Computed values

Crystal  System  Functional  Remark  Franck–Condon level for +2 → +1 above the valence band top of 4H-SiC [eV]  Reorganisation energy released in charge state +1 after vertical charge transition from +2 [eV]  Mass-weighted atomic displacement on charge capture or emission, ΔQ (+2/+1) [amu^½ Å]
O vacancy near the nitrided SiO2/4H-SiC interface (polar faces)  5.4 Å into the amorphous SiO2 film, measured from interface 2 (C-polar (000-1) surface of 4H-SiC in contact with nitrided SiO2), site with 2-fold coordination to Si  HSE06  one site in one model; a metastable level; a lower state of another sort isn't counted; not converged with the cell's size; this method missed its lab check  3.51  2.50  3.9